First-principles data

Crystal & Space group & Case & Method & Remark & Average DOS within approximately ±0.2 eV of the Fermi level [states/eV per atom] \\
\hline
Ti2AlC MAX phase(11-20) slab & - & 7.7 Å thick film & r2SCAN & - & 0.745 \\
NaCl-type lanthanum antimonide(001) slab & - & 6.5 Å thick film & PBE & doubtful & 0.071 \\
In & Im-3m & (111) surface, 6.6 Å film & PBE & doubtful & 0.560 \\
monoclinic In3Sn2 & C2/m, #12 & - & PBE & - & 0.488 \\